Q: What does DFT-HSE06 give for a nearest-neighbor Al_{Sn}–Zn_{Sn} pair in tetragonal rutile SnO2 (charge -2, spin 1/2, about Cs symmetry, nucleus: Sn with 6 O at 1.99 to 2.15 Å, 2.15 Å from the atom with the most spin) (remark: the isotropic part lacks core polarization)?
A: The A(¹¹⁹Sn) principal value (smallest in magnitude) is 150 MHz, the principal ¹¹⁹Sn hyperfine coupling constant of intermediate magnitude is 154 MHz and the A(¹¹⁹Sn) principal value (largest in magnitude) is 176 MHz.